Simulation summary

| compound | space group | theory | density [g/cm³] | mean distance to the nearest neighbour [Å] | lattice constant a [Å] | lattice constant b [Å] | lattice constant c [Å] | mean distance from the As site to its 4 nearest neighbours [Å] |
|---|---|---|---|---|---|---|---|---|
| MoMg₃As₄ | Pmn2₁ | HSE06 | 3.732 | 2.461 | 8.392 | 7.299 | 6.807 | 2.574 |